Computed values

Crystal  Case  Method  Result
(2×1) Ge(100) with one fluorine atom chemisorbed on each atom of the surface dimers  etch step (*Ge)2(*GeF)GeF + H(g) → (*Ge)2GeHF + *GeF• (H• breaking the Ge-Ge dimer bond), 1.28 nm² surface cell  r2SCAN+rVV10  change in the cell's outward dipole (with the products adsorbed, from the surface before the step) 0.37 e Å
α-cristobalite SiO$_2$(101) surface with 4.9 single silanol groups/nm²  reaction O-SiH2(NMe2)* + NH3 → O-SiH2(NH2)* + HNMe2 (co-reactant's ligand exchange; following O-H* + SiH2(NMe2)2 → O-SiH2(NMe2)* + HNMe2; the grafted Si is bonded to one O of the surface), 1.63 nm² supercell  r2SCAN+rVV10  change in the cell's outward dipole (after the step, with any gaseous product gone, from the surface before the step) -0.13 e Å